DFT results

Compound & Symmetry & Theory & Remark & Formation energy from the elements [eV per atom] \\
\hline
ZnSnO$_2$ & P4/nmm & RPBE & doubtful: it includes the strain energy of another functional's geometry & -1.04 \\